formula, space group, system, method, remark, result
Ga7AlAs8, F-43m, "interstitial Fe, an ordered alloy, with the pure elements as reservoirs", rev-vdW-DF2 with HSE06 band edges, a lower state may be missing; not checked against measurements, "formation energy ΔEf with the Fermi level at the center of the bandgap 2.47 eV; energetically most favorable charge state, Fermi level halfway between VBM and CBM 1 e"
normal-density amorphous SiO2 generated by bond switching, -, "reaction Si-O + HCl → Si-Cl + H-O of one molecule with one Si-O bond, at one 1.61 Å bond picked as typical, with the attacked Si bonded to 4 O, and the leaving O to 2 Si at an angle of 146° to the bond, at the transition state", r2SCAN+rVV10, the glass is a bond-switching model; the attacked bond doesn't fully break, net Bader charge of the silicon atom under attack 3.21 e; net Bader charge on the departing O -1.54 e; atoms-in-molecules (AIM) net charge of the molecule's chlorine -0.68 e; net Bader charge on the transferring H 0.62 e
In-Zn-O in the amorphous phase (In:Zn at. ratio 2:1), -, "O atom (of a hydroxyl; neighbours In at 2.13 Å (which has 5 O), Zn at 2.25 Å (4 O), In at 2.28 Å (6 O); H at 1.018 Å; 1.02 Å from the defect) at interstitial H (charge +1; as a hydroxyl; nearest metals In at 2.5 Å, In at 2.6 Å, Zn at 2.7 Å, In at 2.8 Å and Zn at 2.9 Å)", LAK ΔSCF on r2SCAN geometries, "a learned potential made the glass; without the cell's charged background, about 0.2 eV higher per unit of positive charge", oxygen 1s core-level binding energy minus its mean value in the film without defects 1.53 eV
a-Ga2O3, -, "one triplet O2 molecule, at one cell's bottleneck, in a ring of 5 Ga and 5 O atoms, centred 1.44 Å from the nearest atom of the undisturbed glass, closest contact O to Ga 2.17 Å", rev-vdW-DF2 on r2SCAN+rVV10 geometries, "not checked against measurements; a learned potential made the glass; bonds of the glass change; the search can miss sites where the gas takes an electron or reacts; the gas is partly an ion, which semilocal DFT favours", "ETS − E_gas for permeation (TS: highest point of the easiest path through the glass, gas: free-gas reference state) 3.09 eV; activation energy for diffusion, from the most stable site to the top of the easiest path through the glass 2.30 eV"
clean Ru(0001), -, "Hf atom (bonded to H and 8 C, and to 4 Ru of the surface) of intact adsorbed HfCp2Me2, coverage 0.99 per nm²", PBEsol ΔSCF on r2SCAN+rVV10 geometries, "not checked against measurements; partly dissociated, with a bond stretched by over 18%; less sure for a transition metal in a compound", "core-level Hf 4f7/2 binding-energy shift (relative to Hf bonded to 12 C in gaseous HfCp2Me2, after adding the adsorbate-free surface's work function) -0.41 eV"
H interstitial in amorphous In-Ga-O (In:Ga = 1:1), -, "180-atom sample no. 2, Fermi level at the conduction band minimum, against ½H2", DFT-r2SCAN, "a learned potential made the glass; the activation energy is too high, to judge by measurements", "sum of the lowest formation energy and the long-range migration barrier, charge +1 0.01 eV"
cobalt disilicide (CoSi2), Fm-3m, off-center F on the Si site, DFT-PBEsol, not checked against measurements, defect formation energy relative to the lowest-energy F site at the Co-rich limit where a native defect becomes spontaneous 1.12 eV
gallium(III) nitride (GaN), P6_3mc, "nitrogen recoil atom, wurtzite structure, bonded to 4 Ga, 192-atom cell at 0 K, kicked about 3° off the line of one of its bonds, away from that neighbour, 68° from pointing at a bonded neighbour, 107° from the c axis, on a line that passes 1.4 Å from the N atom 4.3 Å ahead, one trajectory after a recoil of 17.2 eV", r2SCAN molecular dynamics, -, recoil atom kinetic energy after 26.07 fs 3.53 eV; recoil atom kinetic energy after 39.26 fs 2.07 eV; recoil atom kinetic energy after 58.87 fs 0.78 eV; recoil atom kinetic energy after 86.38 fs 0.40 eV; recoil atom kinetic energy after 132.28 fs 0.48 eV; recoil atom kinetic energy after 196.45 fs 0.71 eV
surface-hydroxylated m-HfO2(-111) (2.3 OH_t and 2.3 OH_br per nm²), -, "surface Hf atom (bonded to 6 O, and to N of the adsorbate; 1.8 Å below the adsorbate-free surface's top heavy atom; one of 2 alike) beside the adsorbed product of the step O-Hf(C5H5)(NMe2)2* + O → O-Hf(C5H5)(NMe2)(NMeCH2)* + OH (earlier: HfCp(NMe2)3 binds at O-H and loses NMe2 as HNMe2), coverage 0.76 per nm²", PBEsol ΔSCF on r2SCAN+rVV10 geometries, "its lab check passed, but had no case like this; its calibration, in a metal, may not carry over; the product may have lower forms; less sure for a transition metal in a compound", BE(Hf 4f7/2) relative to E_vac of the surface prior to adsorption (single-line experimental calibration) 20.89 eV
"fluorinated α-Al2O3(0001) (5.1 nm⁻² terminal F, 5.1 nm⁻² bridging F) with adsorbed CH4", -, "coverage 0.73 per nm², intact", ωB97M-V//r2SCAN+rVV10, not checked against measurements, adsorbate binding energy Eb (more negative = stronger binding) -0.14 eV
monoclinic ZrO2, P21/c, "Cl on O's site next to Ta on Zr's site, charge -1, spin 1/2, on the O site with 3 Zr at a mean 2.09 Å, about C1 symmetry, nucleus: O with 2 Zr at 2.06 to 2.13 Å and 1 Ta at 2.09 Å, 2.09 Å from the atom with the most spin", r2SCAN on HSE06 geometries, this charge is never the stable one; in a test radical the isotropic part was over 25% off the all-electron value, a_iso(¹⁷O) -0.75 MHz; anisotropic ¹⁷O hyperfine coupling constant b (A∥ = a + 2b) -2.37 MHz
ordered Hf0.5Zr0.5O2, Pc, "titanium–lanthanum defect pair (Ti_Hf–La_Zr), polar orthorhombic phase, Hf and Zr in alternate (001) planes, charge -2, spin 1/2, about C1 symmetry, nucleus: La with 8 O at 2.21 to 2.83 Å, part of the defect, 3.58 Å from the atom with the most spin", DD-PBE0 on HSE06 geometries, hardly checked against measurements for such a metal; the isotropic part lacks core polarization, ¹³⁹La isotropic hyperfine coupling constant -2.95 MHz; anisotropic ¹³⁹La hyperfine coupling constant b (A∥ = a + 2b) 0.27 MHz
excess oxygen atom in a-TaB2, -, "in one cell, at the most stable site, with nearby atoms B 1.43, Ta 2.07, Ta 2.12, Ta 2.31 Å away, without zero-point energy", DFT-r2SCAN, not checked against measurements; a learned potential made the glass, lowest site solution energy per atom referenced to gaseous O2 in its triplet state -2.52 eV
CpMo(CO)2(allyl) + SiH2Cl2 → CpMo(CO)2H + SiHCl2CH2CHCH2 exchange in the gas phase, -, -, ωB97M-V//ωB97X-D3(BJ), not checked against measurements, heat of reaction ΔH at 298 K 125.5 kJ mol⁻¹; reaction free energy ΔG at 100 °C and 1 bar 110.2 kJ mol⁻¹; reaction free energy ΔG at 200 °C and 1 bar 106.6 kJ mol⁻¹; reaction free energy ΔG at 300 °C and 1 bar 103.0 kJ mol⁻¹; reaction free energy ΔG at 400 °C and 1 bar 99.4 kJ mol⁻¹
(2×1)-reconstructed Si0.5Ge0.5(100) surface with each dimer atom terminated by one fluorine atom, -, "etch step F2(g) → F (on a further Ge and a further Ge) + F (on the site's own Ge), with the surface's Ge-Ge and Ge-F parted, and Ge-F formed (the first reaction of F2 near the Ge-Ge back bond of (*Ge)(*Si)GeF2; once the site has reacted with 1 F2), at a site with one Ge that starts bonded to F at 1.72, F at 1.78, Si at 2.40 and Ge at 2.43 Å, 1.22 nm² cell", r2SCAN+rVV10, this method missed its lab check on barriers; another bond may react more easily; no saddle was found; one random arrangement of the alloy; the barrier from the intact adsorbed state is unknown, reaction barrier relative to the initial structure of the pathway 0.00 eV
cubic yttrium(III) oxide, Ia-3, "substitutional bismuth on the yttrium site (Bi_Y), on the Y site with 6 O neighbours at a mean 2.28 Å, net spin 1 μB at charge -3 and 0 μB at charge -4", HISS, one charge is never the lowest (negative U); it has rearranged away from the named sites; the same atoms are lower as another defect; this method missed its lab check, transition level ε(−3/−4) measured from the VBM 5.85 eV; transition level ε(−3/−4) measured down from the CBM 0.57 eV